Simulation summary

- amorphous ternary oxide containing indium and gallium in a mole ratio of 3 to 1, O atom (bonded to 3 In and 1 Ga at 1.88 to 2.20 Å), defect-free quenched configuration #3: r2SCAN meta-GGA (remark: such values missed their lab check; a learned potential made the glass) ¹⁷O quadrupolar coupling constant C_Q 2.94 MHz, quadrupole asymmetry parameter η 0.79
- amorphous InGaZnO4 of low density (5.53 g/cm³), O atom (bonded to 3 In and 1 Zn; 3.69 Å from the defect) at interstitial H (charge -1; as a hydroxyl; nearest metals In at 2.6 Å, In at 2.7 Å, In at 2.9 Å, Ga at 3.1 Å and In at 3.3 Å): LAK on r2SCAN geometries (remark: such values missed their lab check; a learned potential made the glass; metals trap two of the electrons, and in HSE06 such forms are almost never as stable as charge +1) ¹⁷O quadrupolar coupling constant C_Q 1.91 MHz
- amorphous phase of In-Ga-Zn-O with 2:1:1 cation stoichiometry, O atom (bonded to 2 In and 2 Ga; 3.92 Å from the defect) at an O vacancy holding one H (charge -1; as H on metal; the missing O was bonded to 3 In and 1 Zn; nearest metals Ga at 1.6 Å, In at 1.7 Å, In at 2.4 Å, Zn at 3.0 Å and In at 3.6 Å): LAK on r2SCAN geometries (remark: such values missed their lab check; a learned potential made the glass; metals trap two of the electrons, and in HSE06 such forms are almost never as stable as charge +1) ¹⁷O quadrupolar coupling constant C_Q -2.57 MHz
- glassy In2O3, O atom (bonded to 4 In; 2.99 Å from the defect) at interstitial H (charge +1; as a hydroxyl; nearest metals In at 2.6 Å, In at 2.6 Å, In at 2.9 Å, In at 3.0 Å and In at 3.2 Å): HSE06 on r2SCAN geometries (remark: such values missed their lab check; a learned potential made the glass) ¹⁷O quadrupolar coupling constant C_Q 2.62 MHz
- amorphous phase of In-Ga-Zn-O with 3:1:1 cation stoichiometry, O atom (bonded to 3 In; 2.27 Å from the defect) at an O vacancy (charge +2; the missing O was bonded to 2 In, 1 Ga and 1 Zn; nearest metals Zn at 2.1 Å, In at 2.4 Å, Ga at 2.5 Å, In at 2.7 Å and Zn at 3.3 Å): r2SCAN meta-GGA (remark: such values missed their lab check; a learned potential made the glass; includes a lasting rearrangement of the glass) ¹⁷O quadrupolar coupling constant C_Q -4.51 MHz, quadrupole asymmetry parameter η 0.81
- amorphous phase of In-Ga-Zn-O with 1:3:2 cation stoichiometry, O atom (bonded to 1 In and 2 Ga; 2.56 Å from the defect) at interstitial H (charge -1; as H on metal; nearest metals Zn at 1.6 Å, Ga at 2.2 Å, Zn at 2.7 Å, Ga at 2.9 Å and In at 3.0 Å): r2SCAN meta-GGA (remark: such values missed their lab check; a learned potential made the glass; usually not the lowest form at this charge) ¹⁷O quadrupolar coupling constant C_Q 5.22 MHz, quadrupole asymmetry parameter η 0.69
- amorphous phase of In-Ga-Zn-O with 2:1:2 cation stoichiometry, O atom (bonded to 2 In and 1 Ga; 3.25 Å from the defect) at an O vacancy holding one H (charge +1; as H on metal; the missing O was bonded to 2 In, 1 Ga and 1 Zn; nearest metals Zn at 1.9 Å, In at 2.2 Å, Ga at 2.4 Å, In at 2.6 Å and Zn at 3.1 Å): LAK on r2SCAN geometries (remark: such values missed their lab check; a learned potential made the glass) ¹⁷O quadrupolar coupling constant C_Q 4.90 MHz
- amorphous phase of In-Ga-Zn-O with 1:1:4 cation stoichiometry, O atom (bonded to 2 In and 2 Zn; 3.29 Å from the defect) at an O vacancy holding one H (charge -1; as H on metal; the missing O was bonded to 1 In and 3 Zn; nearest metals Ga at 1.5 Å, In at 1.8 Å, Zn at 2.5 Å, Zn at 2.6 Å and Zn at 3.3 Å): r2SCAN meta-GGA (remark: such values missed their lab check; a learned potential made the glass; metals trap two of the electrons, and in HSE06 such forms are almost never as stable as charge +1) ¹⁷O quadrupolar coupling constant C_Q -2.17 MHz, quadrupole asymmetry parameter η 0.59
- amorphous ternary oxide containing indium and zinc in a mole ratio of 1 to 2, O atom (bonded to 1 In and 3 Zn; 2.55 Å from the defect) at an O vacancy holding two H (charge +2; as one H on metal and a hydroxyl; the missing O was bonded to 2 In and 2 Zn; nearest metals Zn at 1.9 Å, In at 2.0 Å, In at 2.3 Å, Zn at 3.0 Å and Zn at 3.5 Å): HSE06 on r2SCAN geometries (remark: such values missed their lab check; a learned potential made the glass; the sign means little, as η is near 1) ¹⁷O quadrupolar coupling constant C_Q -2.30 MHz
- amorphous phase of In-Ga-Zn-O with 2:2:1 cation stoichiometry, O atom (bonded to 2 In and 1 Ga; to 1 In and 2 Ga without the defect; 1.82 Å from the defect) at interstitial H (charge -1; as a hydroxyl; nearest metals Zn at 2.6 Å, In at 2.7 Å, In at 2.8 Å, In at 3.0 Å and Ga at 3.2 Å): HSE06 on r2SCAN geometries (remark: such values missed their lab check; a learned potential made the glass; metals trap two of the electrons, and in HSE06 such forms are almost never as stable as charge +1; includes a lasting rearrangement of the glass) ¹⁷O quadrupolar coupling constant C_Q -2.01 MHz
- amorphous ternary oxide containing indium and gallium in a mole ratio of 1 to 1, O atom (bonded to 1 In and 2 Ga; 3.13 Å from the defect) at interstitial H (charge -1; as a hydroxyl; nearest metals Ga at 2.6 Å, In at 2.6 Å, In at 2.6 Å, In at 2.7 Å and In at 3.2 Å): r2SCAN meta-GGA (remark: such values missed their lab check; a learned potential made the glass; it may ionize in a larger cell; metals trap two of the electrons, and in HSE06 such forms are almost never as stable as charge +1; the sign means little, as η is near 1) ¹⁷O quadrupolar coupling constant C_Q 4.03 MHz, quadrupole asymmetry parameter η 0.90
- amorphous phase of In-Ga-Zn-O with 5:1:3 cation stoichiometry, O atom (bonded to 2 In and 2 Zn; 3.48 Å from the defect) at an O vacancy holding one H (charge +1; as H on metal; the missing O was bonded to 3 In and 1 Zn; nearest metals In at 2.0 Å, In at 2.2 Å, Zn at 2.2 Å, In at 2.7 Å and In at 3.5 Å): HSE06 on r2SCAN geometries (remark: such values missed their lab check; a learned potential made the glass; the sign means little, as η is near 1) ¹⁷O quadrupolar coupling constant C_Q 3.55 MHz
- amorphous phase of In-Ga-Zn-O with 4:2:3 cation stoichiometry, O atom (bonded to 2 In, 1 Ga and 1 Zn; 2.77 Å from the defect) at an O vacancy holding two H (charge +2; as one H on metal and a hydroxyl; the missing O was bonded to 3 In; nearest metals In at 2.0 Å, In at 2.2 Å, In at 2.2 Å, Ga at 3.0 Å and Zn at 3.1 Å): HSE06 on r2SCAN geometries (remark: such values missed their lab check; a learned potential made the glass) ¹⁷O quadrupolar coupling constant C_Q -2.70 MHz
- amorphous phase of In-Ga-Zn-O with 1:2:1 cation stoichiometry, O atom (bonded to 1 In, 1 Ga and 1 Zn; 3.54 Å from the defect) at interstitial H (charge +1; as a hydroxyl; nearest metals Zn at 2.5 Å, Zn at 2.5 Å, Zn at 2.5 Å, Ga at 3.2 Å and Ga at 3.2 Å): LAK on r2SCAN geometries (remark: such values missed their lab check; a learned potential made the glass) ¹⁷O quadrupolar coupling constant C_Q 4.64 MHz
- amorphous phase of In-Ga-Zn-O with 1:1:2 cation stoichiometry, O atom (bonded to 2 Ga and 2 Zn at 1.87 to 2.03 Å), defect-free quenched configuration #1: HSE06 on r2SCAN geometries (remark: such values missed their lab check; a learned potential made the glass) ¹⁷O quadrupolar coupling constant C_Q 3.53 MHz
- amorphous phase of In-Ga-Zn-O with 4:1:1 cation stoichiometry, O atom (bonded to 3 In and 1 Ga at 2.09 to 2.27 Å), defect-free quenched configuration #2: r2SCAN with semicore states (remark: such values missed their lab check; a learned potential made the glass) ¹⁷O quadrupolar coupling constant C_Q -3.55 MHz
- amorphous phase of In-Ga-Zn-O with 10:1:1 cation stoichiometry, O atom (bonded to 4 In at 2.07 to 2.30 Å), defect-free quenched configuration #2: HSE06 on r2SCAN geometries (remark: such values missed their lab check; a learned potential made the glass) ¹⁷O quadrupolar coupling constant C_Q 1.45 MHz
- amorphous ternary oxide containing gallium and zinc in a mole ratio of 1 to 5, O atom (bonded to 4 Zn; 3.18 Å from the defect) at an O vacancy (charge 0; the missing O was bonded to 1 Ga and 2 Zn; nearest metals Ga at 1.6 Å, Zn at 1.7 Å, Zn at 2.4 Å, Zn at 2.8 Å and Zn at 2.8 Å): HSE06 on r2SCAN geometries (remark: such values missed their lab check; a learned potential made the glass) ¹⁷O quadrupolar coupling constant C_Q 1.40 MHz